According to DFT-HSE06, HgBrF2 (P21/c) has a theoretical band gap of 1.71 eV.